Computed values

formula & system & method & remark & core-level O 1s binding-energy shift (relative to the mean line inside the amorphous SiO2 without the defect) [eV] & initial-state part of the O 1s shift (relative to the mean line inside the amorphous SiO2 without the defect) [eV] & final-state (screening) part of the O 1s shift (relative to the mean line inside the amorphous SiO2 without the defect) [eV] \\
\hline
SiO$_{2}$/4H-SiC(11$\bar{2}$0) & O atom (bonded to 3 Si at 1.67 to 1.79 Å; bonded to the added Si; 1.3 Å into the amorphous SiO2 from the interface) at Si on C's site (charge +2; 0.3 Å into the 4H-SiC from the interface) in a stack & PBEsol ΔSCF on HSE06 geometries & atoms' shifts narrowly missed their lab check; one small model of the interface; includes a wider rearrangement of the stack; atoms move off their sites & 1.62 & 2.60 & -0.98 \\